Calculated properties

Cs4US4 [I-42m] by r2SCAN+rVV10 => energy of formation -1.5 eV per atom
MnK₂Br₂F₂ [I4/mmm, #139] by r2SCAN+U => energy of formation -2.4 eV per atom
Ti3Cu3O [Fd-3m] by r2SCAN => energy of formation -0.9 eV per atom
AcYCs₂S₄ [P2/m, #10] by r2SCAN+rVV10 => energy of formation -2.2 eV per atom
ZnAu₂Hf [P6₃/mmc, #194] by r2SCAN => energy of formation -0.4 eV per atom
C3H7N2NaO5 [P212121] by r2SCAN+rVV10 => energy of formation -0.7 eV per atom
Rh₃Tm₂Ge₅ [C2/c, #15] by r2SCAN => energy of formation -0.8 eV per atom
In₂CuCa₈ [C2/m, #12] by r2SCAN => energy of formation -0.3 eV per atom
Ta₃Te₄S₂ [C2/m, #12] by r2SCAN+rVV10 => energy of formation -0.7 eV per atom
Zr3Ni3Sb4 [I-43d] by r2SCAN => energy of formation -0.7 eV per atom
NiMg₃La₄ [P4/mmm, #123] by r2SCAN => energy of formation -0.1 eV per atom
WSrBa₂O₆ [Fm3̄m, #225] by r2SCAN => energy of formation -3.0 eV per atom
Y2MgNiO6 [P21/c] by r2SCAN+U => energy of formation -2.9 eV per atom
XeF4 [P21/c] by r2SCAN+rVV10 => energy of formation -0.8 eV per atom [observed: formation enthalpy -261.5 kJ/mol, or -0.5421 eV/atom (solid, 298 K)]
VMgO₃ [Pnma, #62] by r2SCAN+U => energy of formation -2.7 eV per atom
Y₃Te₄ [I4/mmm, #139] by r2SCAN+rVV10 => energy of formation -1.6 eV per atom
MnEuTeO₆ [P312, #149] by r2SCAN+U => energy of formation -2.1 eV per atom
MoNbTa₄ [C2/m, #12] by r2SCAN => energy of formation -0.1 eV per atom
GaNb₅Si₂ [I4/mcm, #140] by r2SCAN => energy of formation -0.6 eV per atom
Ti₂CAs [R3m, #160] by r2SCAN => energy of formation -0.9 eV per atom
SnGa₅Ag [P4/mmm, #123] by r2SCAN => energy of formation 0.1 eV per atom
Nb₂YRb₃O₈ [P3̄m1, #164] by r2SCAN => energy of formation -2.8 eV per atom
W5Mo11 [Pm] by r2SCAN => energy of formation 0.0 eV per atom
Mn₄CrTi₃ [P4/mmm, #123] by r2SCAN => energy of formation -0.1 eV per atom
Bi₃AmCe₂ [P3̄m1, #164] by r2SCAN+rVV10 => energy of formation -1.0 eV per atom
RbGd(SO₄)₂·H₂O [P2₁/c, #14] by r2SCAN => energy of formation -2.0 eV per atom
Ni₂MgY₂ [Immm, #71] by r2SCAN => energy of formation -0.3 eV per atom
PdRhCoNb [Pmmm, #47] by r2SCAN => energy of formation -0.3 eV per atom
Bi₂InCa₃N [Immm, #71] by r2SCAN+rVV10 => energy of formation -0.9 eV per atom
Sn₄CrSe₈ [R3̄m, #166] by r2SCAN+rVV10 => energy of formation -0.5 eV per atom
Sb2OSe2 [Cmc21] by r2SCAN => energy of formation -0.5 eV per atom
Bi₂Ag₃Pd₄ [P3̄m1, #164] by r2SCAN => energy of formation -0.1 eV per atom